Calculated properties

Q: What does r2SCAN give for YScCo2Ge2 [P-3m1]?
A: The permittivity at 633 nm (ε1) is 1.3 and the permittivity at 633 nm (ε2) is 15.

Task: estimate the r2SCAN result for Ca2Ag3Zn4 [Fmmm].
Answer: permittivity at 633 nm (ε1) -20 and permittivity at 633 nm (ε2) 11

Task: estimate the r2SCAN result for Sc4GeSiC [Cmcm].
Answer: permittivity at 633 nm (ε1) 7.5 and permittivity at 633 nm (ε2) 19

Task: estimate the r2SCAN result for LaAg4Zn8 [I4/mmm].
Answer: permittivity at 633 nm (ε1) -13 and permittivity at 633 nm (ε2) 16

Task: estimate the r2SCAN+rVV10 result for Ca2LaIr [Cmcm].
Answer: permittivity at 633 nm (ε1) -1.7 and permittivity at 633 nm (ε2) 13

Task: estimate the r2SCAN result for SrRhIrP2 [I-4m2].
Answer: permittivity at 633 nm (ε1) 2.4 and permittivity at 633 nm (ε2) 11

Q: What does r2SCAN give for NdRh3Si2 [P6/mmm]?
A: The permittivity at 633 nm (ε1) is 1.1 and the permittivity at 633 nm (ε2) is 17.

Task: estimate the r2SCAN result for Sc3Ga4 [I4/mmm].
Answer: permittivity at 633 nm (ε1) 0.68 and permittivity at 633 nm (ε2) 15

Q: What does r2SCAN give for ordered YAs0.5P0.5 [P4/mmm]?
A: The permittivity at 633 nm (ε1) is 8.1 and the permittivity at 633 nm (ε2) is 10.

Task: estimate the r2SCAN+rVV10 result for KAgSbSe3 [P21/m].
Answer: permittivity at 633 nm (ε1) 7.4 and permittivity at 633 nm (ε2) 1.6

Task: estimate the r2SCAN+rVV10 result for Ge4P3 [R-3m].
Answer: permittivity at 633 nm (ε1) -16 and permittivity at 633 nm (ε2) 63

Task: estimate the r2SCAN result for MgRuPtGa [F-43m].
Answer: permittivity at 633 nm (ε1) 0.09 and permittivity at 633 nm (ε2) 17